low-density non-crystalline InGaZnO4 (mass density 5.53 g/cm³), O vacancy with one H 3.2 Å away (charge 0; as H on metal; the missing O was bonded to 3 In and 1 Ga; the metals nearest to the vacant site are In at 1.9 Å, Zn at 2.1 Å, In at 2.3 Å, Ga at 3.0 Å and Ga at 3.5 Å); DFT-r2SCAN (remark: not checked against measurements; a learned potential made the glass; this form is never the stable one in HSE06); standard deviation of the complete electron paramagnetic resonance line shape from hyperfine coupling to indium, gallium and hydrogen nuclei: 396.4 mT; standard deviation of the full EPR spectrum due to In, Ga and H hyperfine splittings excluding the largest-contributing nucleus: 63.0 mT; unpaired-spin participation ratio relative to the cell size (about 170 atoms): 0.051